Simulation summary

hybrid DFT (HSE06) gives Au₄HfMg₃ [P4/mmm] an elastic stiffness constant C33 of 127.6 GPa, an elastic stiffness constant C44 of 57.19 GPa and a Poisson's ratio (Hill) of 0.342.
DFT (r2SCAN) gives AsFrKNa [P-3m1] (remark: doubtful: the gap is so narrow that the bands may be inverted) a hole effective mass (harmonic mean over directions) of 1.096 m₀.
MACE-MPA-0 (machine-learned potential) gives FeHg2SeTe2 [C2/m] (remark: without LO-TO splitting) a highest phonon wavenumber at q = 0 (without LO–TO splitting) of 222 cm-1.
DFT (LDA) gives SrSnZr2O6 [R3] an average electron effective mass of 1.96 m₀.
r2SCAN+D3(BJ) gives C₈H₆BrN₃O₂ [P-1] (+2.4% biaxial strain in the (001) plane, other dimensions held) (remark: doubtful) an average electron effective mass of 5.56 m₀.
DFT-PBEsol predicts that CoRuV₆ [Pm-3] (remark: without LO-TO splitting) has a highest phonon wavenumber at q = 0 (without LO–TO splitting) of 366 cm-1.
hybrid DFT (HSE06) gives Ba3In2As2P2 [Cm] (-1.5% biaxial strain in the (001) plane) a volume of 30.2 Å³/atom.
CHGNet 0.3.0 (machine-learned potential) gives Fe2Ni3Ge [P-3m1] a volume of 11.7 Å³/atom.
DFT (LDA) predicts that CaCu₂MgSb₂ [P-3m1] has an electronic density of states near the Fermi level (within about 0.2 eV) of 0.107 states/eV per atom.
HSE06+D3(BJ) predicts that CFN [I4mm] (remark: doubtful) has a hole effective mass (harmonic mean over directions) of 3.935 m₀.
DFT-PBEsol predicts that Cu₆LuSe₈ [Fm-3m] has an electronic density of states near the Fermi level (within about 0.4 eV) of 0.325 states/eV per atom, an arithmetic mean of the Voigt and Reuss shear moduli of 11.46 GPa, a modulus of elasticity (Hill average) of 32.37 GPa, an elastic stiffness constant C11 of 81.81 GPa, an elastic stiffness constant C12 of 51.21 GPa and an elastic stiffness constant C44 of 9.43 GPa.
When Ir2Sc (Fd-3m) is measured, the band gap is 0 eV (C15, a metal, no gap). hybrid DFT (HSE06) gives C15 Ir₂Sc a calculated E_gap of 0.00 eV.